DFT results

At the TM level, a vanadium substitutional on Cd (site 3 of 3) in monoclinic ordered Mg₀.₂₅Cd₀.₇₅Te [Pm] (1 out of 12) shows a M_tot per cell of 3 μB and a highest spin magnetic moment among all atomic sites of 2.518 μB.
According to r2SCAN+D3(BJ)-ATM, the neutral Ca vacancy (V_Ca) in rhombohedral Ca₂NH [R-3m] (28-atom host supercell) has a M_tot per cell of 2 μB and a highest spin magnetic moment among all atomic sites of 0.560 μB.
At the DFT (r2SCAN) level, an As substitutional on Se (As_Se) in trigonal ordered WSe₀.₅Te₁.₅ [P-3m1] (1 out of 8) (remark: doubtful: the moment doesn't fit the electron count, so bands are partly filled on this k-mesh) shows a M_tot per cell of 0.778 μB and a highest spin magnetic moment among all atomic sites of 0.118 μB.
At the DFT (r2SCAN) level, the neutral Mg vacancy (V_Mg) in hexagonal CsMgBr₃ [P6₃/mmc] (30-atom host supercell) shows a M_tot per cell of 1.985 μB and a highest spin magnetic moment among all atomic sites of 0.204 μB.
At the r2SCAN+D3(BJ) level, the neutral As vacancy (V_As) (4-fold site) in trigonal Al₃B₃P₄As₂ [P3m1] (48-atom host supercell) shows a M_tot per cell of 1 μB and a highest spin magnetic moment among all atomic sites of 0.344 μB.
At the DFT (r2SCAN) level, the neutral Si vacancy (V_Si) in tetragonal ordered Ge₀.₅Si₀.₅O₂ [P-42₁m] (24-atom host supercell) shows a M_tot per cell of 3.994 μB and a highest spin magnetic moment among all atomic sites of 0.571 μB.
At the DFT (r2SCAN) level, a Se substitutional on I (Se_I) in orthorhombic RaBiO₂I [Cmcm] (1 out of 8) shows a M_tot per cell of 1 μB.
According to r2SCAN+D3(BJ), a Cd substitutional on Sc (Cd_Sc) in trigonal RbScGeBr₆ [P312] (1 out of 6) has a M_tot per cell of 1 μB and a highest spin magnetic moment among all atomic sites of 0.070 μB.
According to r2SCAN+D3(BJ), the neutral O vacancy (Vac_O) (next to 1 Nb) in tetragonal VNbW₂O₁₀ [P4mm] (28-atom host supercell) (remark: doubtful) has a M_tot per cell of 4 μB.
At the DFT-PBEsol level, neutral Cu on the Si site (Cu_Si) in tetragonal BaCuSi₂O₆ [I4/mmm] (40-atom host supercell) shows a M_tot per cell of 1 μB and a highest spin magnetic moment among all atomic sites of 0.439 μB.
At the r2SCAN+rVV10 level, a Sb substitutional on Mo (Sb_Mo) in wolframite-type NiMoO₄ (1 out of 4) (remark: not the ground state) shows a M_tot per cell of 7 μB and a highest spin magnetic moment among all atomic sites of 1.616 μB.
According to DFT (r2SCAN), a neutral O interstitial (Oᵢ) in monoclinic Sr₂CoZnO₂Se₂ [Cm] (32-atom host supercell) has a M_tot per cell of 0.000 μB and a highest spin magnetic moment among all atomic sites of 2.305 μB.
At the rVV10 level, a Cl substitutional on Te (Cl_Te) (next to 3 As and 3 Sn) in trigonal Sn₂As₂Te₅ [P-3m1] (1 out of 20) (remark: doubtful) shows a M_tot per cell of 0.385 μB and a highest spin magnetic moment among all atomic sites of 0.031 μB.
At the DFT (r2SCAN) level, the neutral Si vacancy (V_Si) in Sr₂MnSi₂O₇ melilite (48-atom host supercell) shows a M_tot per cell of 16 μB and a highest spin magnetic moment among all atomic sites of 3.414 μB.
According to DFT-PBEsol, the neutral Lu vacancy (V_Lu) (site 1 of 2) in rhombohedral YLu₂ScO₆ [R3] (30-atom host supercell) has a M_tot per cell of 3 μB and a highest spin magnetic moment among all atomic sites of 0.620 μB.
At the DFT-PBEsol level, a Ga substitutional on Zn (Ga_Zn) (4-fold site) in triclinic CrZnSF₅ [P1] (1 out of 4) shows a M_tot per cell of 13 μB and a highest spin magnetic moment among all atomic sites of 2.506 μB.
At the DFT (r2SCAN) level, a Ta substitutional on vanadium (Ta_V) in orthorhombic Mg₃VO₄ [Cmmm] (1 out of 4) shows a M_tot per cell of 0.000 μB and a highest spin magnetic moment among all atomic sites of 2.314 μB.
At the revPBE0 level, an As substitutional on O (As_O) in tetragonal Hf₂N₂O [I4/mmm] (1 out of 5) shows a M_tot per cell of 1 μB and a highest spin magnetic moment among all atomic sites of 0.361 μB.
At the DFT-PBEsol level, a vanadium substitutional on Mo (site 2 of 3) in monoclinic WMo₃S₂Se₆ [Pm] (1 out of 6) (remark: doubtful: the moment doesn't fit the electron count, so bands are partly filled on this k-mesh) shows a M_tot per cell of 0.656 μB and a highest spin magnetic moment among all atomic sites of 0.354 μB.
According to HSE03, P substituting for O in Ba2TiSnO6 [Fm-3m] (1 in 24) has a M_tot per cell of 1 μB and a highest spin magnetic moment among all atomic sites of 0.465 μB.
At the DFT-PBEsol level, a Tl substitutional on Rb (Tl_Rb) in cubic RbUO₃ [Pm-3m] (1 out of 7) shows a M_tot per cell of 7 μB and a highest spin magnetic moment among all atomic sites of 0.848 μB.
According to SCAN, the neutral Zn vacancy (V_Zn) (site 4 of 5) in monoclinic CdZn₅S₆ [Cm] (24-atom host supercell) (remark: doubtful: the moment doesn't fit the electron count, so bands are partly filled on this k-mesh) has a M_tot per cell of 1.672 μB and a highest spin magnetic moment among all atomic sites of 0.295 μB.
According to DFT-PBEsol, a neutral Si vacancy in MgZrSi2O7 [C2] (33-atom cell) has a M_tot per cell of 4 μB and a highest spin magnetic moment among all atomic sites of 0.663 μB.
At the DFT (LDA) level, a Se substitutional on S (Se_S) (site 1 of 2) in monoclinic Mg₅MnS₆ [C2/m] (16.7% Se substitution) shows a M_tot per cell of 5 μB and a highest spin magnetic moment among all atomic sites of 4.694 μB.
At the r2SCAN+rVV10 level, a Tl substitutional on Cd (Tl_Cd) (site 1 of 2) in rhombohedral Cd₂Zn₅Te₇ [R3m] (1 out of 6) (remark: doubtful) shows a M_tot per cell of 0.334 μB and a highest spin magnetic moment among all atomic sites of 0.059 μB.
According to DFT-PBEsol, a Ru substitutional on Lu (Ru_Lu) in monoclinic LuVO₄ [C2/c] (1 out of 4) has a M_tot per cell of 1 μB.
According to r2SCAN+rVV10, the neutral F vacancy (V_F) (site 3 of 6) in triclinic NaCuZr₂F₁₁ [P-1] (30-atom host supercell) has a M_tot per cell of 1 μB and a highest spin magnetic moment among all atomic sites of 0.510 μB.
At the DFT (LDA) level, a neutral H interstitial defect (Hᵢ) in monoclinic CsC₂O₂ [C2/m] (40-atom host supercell) shows a M_tot per cell of 0.999 μB and a highest spin magnetic moment among all atomic sites of 0.212 μB.
According to r2SCAN+D3(BJ)-ATM, an As substitutional on Te (As_Te) in cubic Cs₆OTe₂ [Fm-3m] (12.5% As substitution) has a M_tot per cell of 1 μB and a highest spin magnetic moment among all atomic sites of 0.800 μB.
At the DFT-PBEsol level, a Fe substitutional on Ge (Fe_Ge) in scheelite-type ZrGeO₄ (1 out of 8) shows a M_tot per cell of 4 μB and a highest spin magnetic moment among all atomic sites of 2.895 μB.
At the DFT-PBEsol level, an Er substitutional on Mo (Er_Mo) in scheelite-type CaMoO₄ (1 out of 8) shows a M_tot per cell of 6 μB and a highest spin magnetic moment among all atomic sites of 3.134 μB.
At the DFT (r2SCAN) level, a Mn substitutional on Ti (Mn_Ti) in cubic TiF₃ (1 out of 8) shows a M_tot per cell of 11 μB and a highest spin magnetic moment among all atomic sites of 4.372 μB.